Computed values

Formula; Symmetry; System; Functional; Result
GaN; P6_3mc; O_i at a perfect screw dislocation on the basal plane, Burgers vector 1/3⟨11-20⟩, line along ⟨11-20⟩, core structure: shuffle set, in the middle of a six-membered ring, one defect per 12.7 Å of line; r²SCAN; "O nearest-neighbour distance at the dislocation core (q = 0) 1.87 Å; Löwdin Q(O), core site, charge state 0 -0.70 e; separation between the most favourable binding site and the centre of the dislocation core in charge state 0 1.6 Å; excess Voronoi volume of its most stable site in the clean dislocation core, for charge state 0 0.7 %"
SiC; P6_3mc; oxygen replacing carbon at the silicon-core 90° Shockley partial basal dislocation, 4H polytype, Burgers vector 1/3⟨1-100⟩, line along ⟨11-20⟩, glide plane (0001), core structure: glide set, with the single-period reconstruction, one defect per 12.3 Å of line; r²SCAN; "O nearest-neighbour distance at the dislocation core (q = +1) 1.77 Å; Löwdin Q(O), core site, charge state +1 -0.72 e; Hirshfeld-projected atomic moment of oxygen at the dislocation core for defect charge +1 0.03 Bohr magnetons; separation between the most favourable binding site and the centre of the dislocation core in charge state +1 2.1 Å; excess Voronoi volume of its most stable site in the clean dislocation core, for charge state +1 0.5 %"